Q: What does LDA give for oxygen-site nitrogen (site 1 of 4) in AlO4Ta in C2/m (on 1 of 24 sublattice sites)?
A: The theoretical widest gap in the density of states around E_F is 2.853 eV and the theoretical energy gap between occupied and unoccupied states is 0.689 eV.